Computed values

Compound  Case  Theory  Remark  avg. N-Ir ICOHP (fcc hollow, added N bonded to 3 Ir) [eV]  Mean ICOBI per N–Ir bond for N adsorbed in an fcc hollow and coordinated to 3 Ir
N/Ir(111) with 11.8 N atoms nm⁻² adsorbed on the originally clean surface  0.76 nm² cell  r2SCAN+rVV10  from a provisional projection  -4.52  0.66